Calculated properties

We ran HSEsol on trigonal Cd3MgSeTe3 in P3m1 and found that its E_onset (α = 10 μm⁻¹) is 2.869 eV, its reflectivity R(λ = 589 nm) is 21.64 %, its n at 589 nm is 2.733, its optical extinction coefficient at a wavelength of 589 nm is 0.126, its n at 193 nm is 1.762 and its optical extinction coefficient at a wavelength of 193 nm is 2.167.

When monoclinic ZnHgMg2S4 in Cm ((010)-plane biaxial strain: -1.5%) is calculated with DD-RSH-CAM, the E_onset (α = 10 μm⁻¹) is 3.743 eV, the reflectivity R(λ = 589 nm) is 14.85 %, the n at 589 nm is 2.254, the optical extinction coefficient at a wavelength of 589 nm is 0.000, the n at 193 nm is 2.502 and the optical extinction coefficient at a wavelength of 193 nm is 0.550.

When 4H-ZnS in P63mc is calculated with GW (G0W0@r2SCAN), the E_onset (α = 10 μm⁻¹) is 4.829 eV, the reflectivity R(λ = 589 nm) is 16.01 %, the n at 589 nm is 2.334, the optical extinction coefficient at a wavelength of 589 nm is 0.000, the n at 193 nm is 3.128 and the optical extinction coefficient at a wavelength of 193 nm is 1.212. In experiments on ZnS (phase not stated), the refractive index is 2.356 (298 K).

We ran evGW0@PBEsol on Al8N2AsP3Sb2 in C2 (on the lattice of Ga8N2AsP3Sb2) and found that its E_onset (α = 10 μm⁻¹) is 2.549 eV, its reflectivity R(λ = 589 nm) is 30.07 %, its n at 589 nm is 3.429, its optical extinction coefficient at a wavelength of 589 nm is 0.008, its n at 193 nm is 1.812 and its optical extinction coefficient at a wavelength of 193 nm is 2.523.

We ran rev-vdW-DF2 on monoclinic RuO4 in C2/c (+0.75% uniaxial deformation along [100]) and found that its E_onset (α = 10 μm⁻¹) is 2.553 eV, its reflectivity R(λ = 589 nm) is 26.01 %, its n at 589 nm is 3.082, its optical extinction coefficient at a wavelength of 589 nm is 0.000, its n at 193 nm is 1.770 and its optical extinction coefficient at a wavelength of 193 nm is 0.783.

We ran rev-vdW-DF2 on trigonal H8TiN2F6 in P-3m1 (under 1 GPa pressure) and found that its E_onset (α = 10 μm⁻¹) is 4.957 eV, its reflectivity R(λ = 589 nm) is 6.391 %, its n at 589 nm is 1.677, its optical extinction coefficient at a wavelength of 589 nm is 0.000, its n at 193 nm is 1.299 and its optical extinction coefficient at a wavelength of 193 nm is 0.402.

When CdHfN2 in I41/amd is calculated with DFT (r2SCAN), the E_onset (α = 10 μm⁻¹) is 3.122 eV, the reflectivity R(λ = 589 nm) is 28.06 %, the n at 589 nm is 3.252, the optical extinction coefficient at a wavelength of 589 nm is 0.043, the n at 193 nm is 2.211 and the optical extinction coefficient at a wavelength of 193 nm is 1.396.

We ran DD-r2SCANH on monoclinic AlLaSiO5 in C2/c and found that its E_onset (α = 10 μm⁻¹) is 8.841 eV, its reflectivity R(λ = 589 nm) is 6.928 %, its n at 589 nm is 1.714, its optical extinction coefficient at a wavelength of 589 nm is 0.000, its n at 193 nm is 1.849 and its optical extinction coefficient at a wavelength of 193 nm is 0.000.

We ran hybrid DFT (HSE06) on cubic Pb2HfSrO6 in F-43m and found that its E_onset (α = 10 μm⁻¹) is 4.960 eV, its reflectivity R(λ = 589 nm) is 13.53 %, its n at 589 nm is 2.163, its optical extinction coefficient at a wavelength of 589 nm is 0.000, its n at 193 nm is 1.971 and its optical extinction coefficient at a wavelength of 193 nm is 1.253.

We ran DD-r2SCANH on triclinic NaSeO4 in P-1 and found that its E_onset (α = 10 μm⁻¹) is 8.948 eV, its reflectivity R(λ = 589 nm) is 4.621 %, its n at 589 nm is 1.548, its optical extinction coefficient at a wavelength of 589 nm is 0.000, its n at 193 nm is 1.665 and its optical extinction coefficient at a wavelength of 193 nm is 0.000.

When Ba5Bi2OSe in P4/mmm is calculated with r2SCAN+D4, the E_onset (α = 10 μm⁻¹) is 1.704 eV, the reflectivity R(λ = 589 nm) is 31.38 %, the n at 589 nm is 3.194, the optical extinction coefficient at a wavelength of 589 nm is 1.014, the n at 193 nm is 1.285 and the optical extinction coefficient at a wavelength of 193 nm is 1.728.

We ran rev-vdW-DF2 on tetragonal MoCu2Se4 in I-42m (shear strain of +1.2% between the [100] and [001] directions) and found that its E_onset (α = 10 μm⁻¹) is 1.448 eV, its reflectivity R(λ = 589 nm) is 40.02 %, its n at 589 nm is 3.785, its optical extinction coefficient at a wavelength of 589 nm is 1.532, its n at 193 nm is 2.124 and its optical extinction coefficient at a wavelength of 193 nm is 1.446.

We ran r2SCAN+rVV10 on cinnabar-type HgSe and found that its E_onset (α = 10 μm⁻¹) is 2.223 eV, its reflectivity R(λ = 589 nm) is 37.95 %, its n at 589 nm is 4.195, its optical extinction coefficient at a wavelength of 589 nm is 0.234, its n at 193 nm is 1.079 and its optical extinction coefficient at a wavelength of 193 nm is 1.711. Experimentally, HgSe (F-43m) has a refractive index of 3.46 (at 589 nm).

We ran LAK on trigonal Ga3Cd3Si2SbO14 in P321 and found that its E_onset (α = 10 μm⁻¹) is 4.652 eV, its reflectivity R(λ = 589 nm) is 8.823 %, its n at 589 nm is 1.845, its optical extinction coefficient at a wavelength of 589 nm is 0.000, its n at 193 nm is 1.976 and its optical extinction coefficient at a wavelength of 193 nm is 0.388.

We ran DFT (r2SCAN) on orthorhombic Cd3GeS3Te in Amm2 (lattice fixed to that of Cd3SnS3Te) and found that its E_onset (α = 10 μm⁻¹) is 1.672 eV, its reflectivity R(λ = 589 nm) is 39.64 %, its n at 589 nm is 3.428, its optical extinction coefficient at a wavelength of 589 nm is 1.763, its n at 193 nm is 1.442 and its optical extinction coefficient at a wavelength of 193 nm is 1.537.

When thortveitite-type Mg2As2O7 is calculated with DFT (r2SCAN), the E_onset (α = 10 μm⁻¹) is 5.465 eV, the reflectivity R(λ = 589 nm) is 7.743 %, the n at 589 nm is 1.771, the optical extinction coefficient at a wavelength of 589 nm is 0.000, the n at 193 nm is 1.985 and the optical extinction coefficient at a wavelength of 193 nm is 0.413.

When thortveitite (Sc2Si2O7) (under 10 GPa pressure) is calculated with TASK, the E_onset (α = 10 μm⁻¹) is 6.724 eV, the reflectivity R(λ = 589 nm) is 7.128 %, the n at 589 nm is 1.728, the optical extinction coefficient at a wavelength of 589 nm is 0.000, the n at 193 nm is 2.120 and the optical extinction coefficient at a wavelength of 193 nm is 0.020. Measurements on Sc2Si2O7 (thortveitite, C2/m) at ambient pressure find a refractive index of 1.809 (single crystal, at 589 nm, greatest principal value).

When rhombohedral CaSiF6 in R-3 (-2% uniaxial deformation along [0001]) is calculated with DFT (r2SCAN), the E_onset (α = 10 μm⁻¹) is 9.927 eV, the reflectivity R(λ = 589 nm) is 2.424 %, the n at 589 nm is 1.369, the optical extinction coefficient at a wavelength of 589 nm is 0.000, the n at 193 nm is 1.428 and the optical extinction coefficient at a wavelength of 193 nm is 0.000.

When tetragonal CdBaO2 in P4/nmm (lattice fixed to that of BaZnO2) is calculated with hybrid DFT (HSE06), the E_onset (α = 10 μm⁻¹) is 4.693 eV, the reflectivity R(λ = 589 nm) is 12.08 %, the n at 589 nm is 2.066, the optical extinction coefficient at a wavelength of 589 nm is 0.000, the n at 193 nm is 2.422 and the optical extinction coefficient at a wavelength of 193 nm is 0.464.

When orthorhombic Ca4TeSF4 in Cmmm (-1.2% uniaxial deformation along [010]) is calculated with DFT-PBEsol, the E_onset (α = 10 μm⁻¹) is 3.131 eV, the reflectivity R(λ = 589 nm) is 16.90 %, the n at 589 nm is 2.396, the optical extinction coefficient at a wavelength of 589 nm is 0.000, the n at 193 nm is 1.510 and the optical extinction coefficient at a wavelength of 193 nm is 1.542.

We ran DFT-PBEsol on trigonal AlAgBaF6 in P312 (under 3 GPa pressure) and found that its E_onset (α = 10 μm⁻¹) is 6.325 eV, its reflectivity R(λ = 589 nm) is 4.706 %, its n at 589 nm is 1.554, its optical extinction coefficient at a wavelength of 589 nm is 0.000, its n at 193 nm is 1.891 and its optical extinction coefficient at a wavelength of 193 nm is 0.206.

When monoclinic GaAgSO in C2 is calculated with r2SCAN+D4 (remark: doubtful: a label or description may not fit the structure that was computed), the E_onset (α = 10 μm⁻¹) is 2.975 eV, the reflectivity R(λ = 589 nm) is 19.39 %, the n at 589 nm is 2.561, the optical extinction coefficient at a wavelength of 589 nm is 0.171, the n at 193 nm is 2.173 and the optical extinction coefficient at a wavelength of 193 nm is 1.251.

We ran hybrid DFT (HSE06) on monoclinic MgSrO4 in C2 ((100)-plane biaxial strain: +1%) and found that its E_onset (α = 10 μm⁻¹) is 5.618 eV, its reflectivity R(λ = 589 nm) is 6.572 %, its n at 589 nm is 1.690, its optical extinction coefficient at a wavelength of 589 nm is 0.000, its n at 193 nm is 1.942 and its optical extinction coefficient at a wavelength of 193 nm is 0.231.

When MoO3-II (shear strain of +4.5% between the [100] and [010] directions) is calculated with B1WC, the E_onset (α = 10 μm⁻¹) is 4.255 eV, the reflectivity R(λ = 589 nm) is 17.47 %, the n at 589 nm is 2.436, the optical extinction coefficient at a wavelength of 589 nm is 0.000, the n at 193 nm is 1.867 and the optical extinction coefficient at a wavelength of 193 nm is 1.716. Experiment gives unstrained MoO3 (Pnma) a refractive index of 2.3.